Calculated properties

compound	symmetry	theory	bulk modulus K [GPa]
inverse spinel magnesium indate	Imma, No. 74	r²SCAN	156
tetragonal ZrTa2Al4	I4/mmm, No. 139	r²SCAN	145
tetragonal CuZn2AlS4	I-4, No. 82	r²SCAN	83
tetragonal Tl4PbSe3	I4/mcm, No. 140	r²SCAN+rVV10	39
triclinic SrP8	P-1, No. 2	r²SCAN	40
triclinic K2Te3O7	P-1, No. 2	r²SCAN	24
monoclinic RbCo3O6	C2/m, No. 12	r²SCAN	74
rhombohedral NiGeF6	R-3, No. 148	r²SCAN	42